{"formula": "In4Ga2PAs5", "sg": "No. 156", "case": "at 1.5 GPa", "xc": "LDA", "calculated E_gap [eV]": 0.00}
{"formula": "Ge2ZrSiO6", "sg": "No. 25", "case": "on the lattice of Ge2ZrTiO6", "xc": "HSE06", "calculated E_gap [eV]": 2.70}